* B8 MgTe, +4.5% biaxial strain in the (0001) plane, other dimensions held: TPSS computed band gap 0.90 eV; vs lab value: unstrained MgTe (phase not stated): band gap 3.6 eV
* Ru2Ge3 in C2/c: r²SCAN (remark: doubtful: the gap is so narrow that the bands may be inverted) hole mass (harmonic mean over directions) 0.212 m_e
* Zn7W in Fm-3m: rMS-RPBEl volume 14.3 Å³ per atom
* Al9Rh5Cu in R3, at 3 GPa: GGA-PBEsol volume 14.9 Å³ per atom
* CaAu4In2Sn in R-3m: HSE volume 21.6 Å³ per atom
* zinc-blende NbN, at 1.5 GPa: rSCAN density of states within about 0.2 eV of the Fermi level 0.669 states/eV per atom, mean Fermi velocity 3.892 10⁵ m/s
* CuHg2InS4 in Cm: HSE03 computed smallest direct gap 0.488 eV
* Co4Si in I4/m, spins 120° spiral: GGA-PBEsol mean distance to the nearest neighbour 2.406 Å
* TiWCSi in R3m: r²SCAN computed band gap 0.00 eV
* GaTaTiC in P-3m1, on the lattice of HfTaGaC: GGA-PBEsol reflectance at 589 nm 52.87 %, refractive index at 589 nm 3.727, extinction coefficient at 589 nm 3.048, refractive index at 193 nm 1.596, extinction coefficient at 193 nm 2.438
* Y3Ge7 in Cmmm, +3.6% biaxial strain in the (001) plane: r²SCAN volume 21.5 Å³ per atom
* WSTe in Cm: r²SCAN computed band gap 0.59 eV
* HgLi2SiS2Se2 in Fmm2: GGA-PBEsol density 4.407 g/cm³, mean distance to the nearest neighbour 2.297 Å, lattice constant a 7.813 Å, lattice constant b 8.011 Å, lattice constant c 11.19 Å, mean distance from the Li site to its 4 nearest neighbours 2.448 Å
* AlZnAgPd in F-43m, on the lattice of PdAgZnIn: HSE bulk modulus 67 GPa
* InAl2 in P-3m1, -1% biaxial strain in the (0001) plane: GGA-PBEsol (remark: without LO-TO splitting) highest zone-center phonon 256 cm⁻¹
* CuErO3 in R-3c: WC (remark: not the ground state) magnetic moment 0.59 μB per atom